First-principles data

r²SCAN run on SmZn2Al2 [I4/mmm] (remark: 4f moments left out) finished: net spin moment = 0.00 μ_B/atom
r²SCAN run on tetragonal Ce2RhPt4Si3 [P4/nmm] (remark: the magnetic order is undecided) finished: net spin moment = 0.06 μ_B/atom